Computed values

We ran RPBE//rev-vdW-DF2 on CH3OH adsorbate on Ru(10-15) predosed with 1.2 dmbd per square nanometre (1.69 nm² cell, dmbd: 2,3-dimethylbutadiene) (remark: the same calculation in rev-vdW-DF2 missed its lab check on clean surfaces) and found that its adsorption energy (negative if bound) is -0.30 eV.